Calculated properties

crystal & space group & theory & formation enthalpy [eV atom⁻¹] \\
\hline
rhombohedral Sr$_{3}$NiRhO$_{6}$ & R$\bar{3}$c & r²SCAN+U & -2.25 \\